Computed values

[r2SCAN meta-GGA] SrCu₂Se₂ [P3̄m1, #164], (101̄1) surface, 9.5 Å thick film: calculated Eg (direct) = 1.202 eV
[SG4] BaSrCu₂Si₂ [P3̄m1, #164], (112̄0) surface, 4.1 Å thick film: workfunction = 2.75 eV